B2Ir3U (P6/mmm), uniaxial strain ε = +1.5% along [0001] by OFR2 -> total magnetic moment per atom 0.33 μB/atom
Fe7Sn (I4/mmm), at the lattice parameters of Fe7Ge by DFT-HSE06 -> total magnetic moment per atom 2.44 μB/atom
I6MnRb2 (Fm-3m) by DFT-PBEsol -> total magnetic moment per atom 0.35 μB/atom
HfMn2Cu (P4/mmm) by DFT-PBEsol -> total magnetic moment per atom 1.16 μB/atom
CIn2Ti6 (Fm-3m) by DFT-PBEsol -> total magnetic moment per atom 0.23 μB/atom
FeIn5Y3 (P-62m) by DFT (LDA) (remark: not the ground state) -> total magnetic moment per atom 0.15 μB/atom
CoRh3 (Pm-3m) by DFT-r2SCAN -> total magnetic moment per atom 0.95 μB/atom
Ca2IrBiO6 (P-1), on the lattice of Sr2IrBiO6 by DFT-HSE06 -> total magnetic moment per atom 0.20 μB/atom
CuF3Tl (Pm-3m) by DFT-r2SCAN -> total magnetic moment per atom 0.20 μB/atom
ClCrS (P3m1), P = 6 GPa by rev-vdW-DF2 -> total magnetic moment per atom 1.00 μB/atom
NiAg2Cu4 (R3m) by DFT (LDA) -> total magnetic moment per atom 0.00 μB/atom
Fe4GaOs2Sn (Amm2), ε_biax = -1.2% in the (010) plane by LAK -> total magnetic moment per atom 1.60 μB/atom
S4Se2TaV2 (P3m1) by r2SCAN+D3(BJ) -> total magnetic moment per atom 0.30 μB/atom
Al2Co4MgMn (Pmmm) by DFT-PBEsol -> total magnetic moment per atom 0.44 μB/atom
Co8Fe4GeSi3 (Pm-3m) by WC -> total magnetic moment per atom 1.33 μB/atom
Co2Fe3Mn2 (Cm), +5.4% [010]/[001] shear strain by DFT-PBEsol -> total magnetic moment per atom 1.68 μB/atom